formula	space group	system	functional	result
Co₄Ir₃	Immm	-	r2SCAN meta-GGA	D(EF) with spin-orbit interaction 1.18 per eV per atom; cohesive energy with SOC 5.31 eV atom⁻¹
NaSbSeS	R3m	121Sb Mössbauer spectrum	r2SCAN meta-GGA	Sb isomer shift relative to InSb -8.80 mm/s; electric quadrupole interaction parameter eQV_zz for antimony -0.43 mm/s; principal component of the electric field gradient at the antimony site 0.99 ×10²¹ V/m²; ηQ(Sb) 0.00
MgAl₂Se₄	R-3m	-	r²SCAN+rVV10	splitting of the top two valence bands 0.00 eV
Ca₂Ga₂Al₅	P4/mmm	-	r2SCAN meta-GGA	DOS(EF) 0.31 per eV per atom
Y₂CoAs	Amm2	-	r2SCAN meta-GGA	DOS(EF) 0.39 per eV per atom
HfRhPdCu	F-43m	-	r2SCAN meta-GGA	DOS(EF) 0.50 per eV per atom
Sc4Nb2In3N3	C2/c	-	r2SCAN meta-GGA	principal component of the electric field gradient at the niobium site 5.22 ×10²¹ V/m²; ηQ(Nb) 0.38; magnitude of CQ(Nb) 40.4 MHz; highest Nb NQR frequency 6.65 MHz
TiMn6Al5	Immm	-	r2SCAN meta-GGA	d(log moment)/d(log volume) 0.97; bulk modulus (K) 92.0 GPa
barium iridium trioxide	R-3m	-	r2SCAN meta-GGA	D(EF) with spin-orbit interaction 0.47 per eV per atom
BaLaO₂I	P2₁/m	-	HSE06 hybrid DFT	theoretical electronic band gap 4.85 eV
Y₃Mg₂Ag	P4/mmm	-	r2SCAN meta-GGA	spectral width of the hyperbolic regime 0.00 eV; interband ε2 averaged over 800–2500 nm 26
Y₄ZnSi₃	Pmm2	-	r2SCAN meta-GGA	formation energy -0.78 eV atom⁻¹
Mg₇Pd₂Zn₂	C2/m	-	r2SCAN meta-GGA	⟨q_Bader⟩(Mg) 1.39 e; ⟨q_Bader⟩(Pd) -3.34 e; ⟨q_Bader⟩(Zn) -1.53 e
Cs3NpF6	C2/m	-	r²SCAN+U	valence band edge splitting ΔEv between spin channels 4.88 eV; fully spin-polarised energy range at the bottom of the conduction band 0.09 eV
Y₂Ir₃ZnSi₄	P-4m2	-	r2SCAN meta-GGA	L* value 76; a* (CIELAB colour) 2; CIELAB b* 12; CIELAB chroma C* 13
TlAgSrF₆	P4₂nm	-	r2SCAN meta-GGA	theoretical lowest direct bandgap 1.52 eV; theoretical Eg (with SOC) 1.34 eV